{"formula": "Li4MgBr6", "sg": "Cc", "xc": "r²SCAN+rVV10", "mean Bader effective charge QB of Li [e]": 0.90, "mean Bader effective charge QB of Mg [e]": 1.69, "mean Bader effective charge QB of Br [e]": -0.88}
{"formula": "Ca2CoIr", "sg": "R3m", "xc": "r²SCAN+rVV10", "Bader volume averaged over Ca sites [Å^3]": 24.7, "Bader volume averaged over Co sites [Å^3]": 20.2, "Bader volume averaged over Ir sites [Å^3]": 36.2}
{"formula": "Rb2HgU3Se8", "sg": "P1", "xc": "r²SCAN+rVV10", "net spin moment with SOC [μB per formula unit]": 1.84}
{"formula": "LiMg2Rh", "sg": "Fm-3m", "xc": "r2SCAN meta-GGA", "reflection dip wavelength λ_dip [nm]": 430, "reflectivity at the bottom of the spectral dip [%]": 51}
{"formula": "Ag4Au3Ge", "sg": "Immm", "xc": "r2SCAN meta-GGA", "D(EF) [per eV per atom]": 0.30}
{"formula": "Zr3AuCN", "sg": "P-3m1", "xc": "r2SCAN meta-GGA", "minimum zirconium–carbon bond distance d_min [Å]": 2.27, "minimum zirconium–nitrogen bond distance d_min [Å]": 2.28, "minimum zirconium–gold bond distance d_min [Å]": 2.91}
{"formula": "BaMnAgAs2", "sg": "I-4m2", "xc": "r2SCAN meta-GGA", "minimum silver–arsenic bond distance d_min [Å]": 2.61, "minimum manganese–arsenic bond distance d_min [Å]": 2.61, "minimum barium–arsenic bond distance d_min [Å]": 3.50}
{"formula": "Tl2InPaCl8", "sg": "P2/m", "xc": "r²SCAN+SOC", "valence-band spin splitting Δv [meV]": 0.00, "linear-in-k valence-band spin-splitting parameter [eV Å]": 0.00, "CB spin splitting [meV]": 0.00, "spin-splitting coefficient α for conduction electrons [eV Å]": 0.00}